crystal; space group; case; method; remark; result; expt.
ScAlInGaO6; No. 146; -; PBEsol; -; mean electron mass 0.34 electron masses; -
gamma-MoC; P-6m2; neutral N interstitial, 36-atom cell, Mo-rich; PW91; doubtful: it includes the strain energy of another functional's geometry; defect formation energy 3.55 eV; -
arsenic tritelluride; No. 12; oxygen-on-arsenic substitution (6-fold site), doped with 12.5% oxygen; PBE+D3(BJ); -; "lattice constant a 13.24 Å; lattice constant b 4.071 Å; lattice constant c 10.01 Å; mean distance from the doped site to its 6 nearest neighbours 2.866 Å; change in volume per atom -2.982 %"; -
2H-gallium(III) arsenide; -; (11-20) face, thickness t = 8.1 Å; RPBE; -; ionization potential 5.03 eV; GaAs (F-43m): ionisation energy 5.5 eV (photoemission threshold)